DFT results

- Na2TlOsBr8 in P2/m: r2SCAN+rVV10 mean Na Bader volume 9.3 Å³, mean Tl Bader volume 22.2 Å³, mean Os Bader volume 16.0 Å³, mean Br Bader volume 35.5 Å³
- K2RuOs3O12 in C2: r2SCAN meta-GGA mean K Bader volume 23.3 Å³, mean Ru Bader volume 10.1 Å³, mean Os Bader volume 10.0 Å³, mean O Bader volume 14.0 Å³
- TaNb2Ga in P4/mmm: r2SCAN meta-GGA mean Ta Bader volume 18.3 Å³, mean Nb Bader volume 16.6 Å³, mean Ga Bader volume 17.2 Å³
- Na3Sr2US6 in C2/m: r2SCAN+rVV10 mean Na Bader volume 9.6 Å³, mean Sr Bader volume 18.4 Å³, mean U Bader volume 18.4 Å³, mean S Bader volume 34.5 Å³
- YCoSi2 in Cmcm: r2SCAN meta-GGA mean Y Bader volume 14.6 Å³, mean Co Bader volume 15.0 Å³, mean Si Bader volume 17.4 Å³
- ZrAtBr3 in Cc: r2SCAN+rVV10 mean Zr Bader volume 13.6 Å³, mean At Bader volume 51.9 Å³, mean Br Bader volume 37.7 Å³
- Nb5Si3B in P63/mcm: r2SCAN meta-GGA mean Nb Bader volume 13.8 Å³, mean Si Bader volume 17.6 Å³, mean B Bader volume 11.1 Å³
- Ba3In3Ga in C2/m: r2SCAN meta-GGA mean Ba Bader volume 33.0 Å³, mean In Bader volume 42.2 Å³, mean Ga Bader volume 28.9 Å³